{"formula": "VHfTaO6(100) surface", "sg": "#102", "case": "9.5 Å slab", "xc": "HSE06", "net magnetization [μB per atom]": 0.22}
{"formula": "Heusler HfCu2Al", "sg": "#225", "case": "substitutional Ag on the Cu site (Ag_Cu), 1-in-16 replacement", "xc": "r²SCAN", "lattice parameter a [Å]": 6.188, "average bond length at the dopant site (8 nearest neighbors) [Å]": 2.747, "per-atom volume change ΔV/V0 [%]": 1.352}
{"formula": "In3B2PAs4", "sg": "#44", "xc": "PBEsol", "remark": "without LO-TO splitting", "highest phonon wavenumber at q = 0 (without LO–TO splitting) [1/cm]": 560}
{"formula": "Zn2IrPd5", "sg": "#65", "xc": "PBEsol", "V/N [Å^3/atom]": 14.1}